Calculated properties

| Compound | Symmetry | Case | Functional | Magnetic moment [μB per atom] |
|---|---|---|---|---|
| B2 MnRh | - | parallel spins | LDA | 2.01 |
| TiVPtS₆ | Cm, No. 8 | under biaxial strain of -1% in the (010) plane | BEEF-vdW | 0.11 |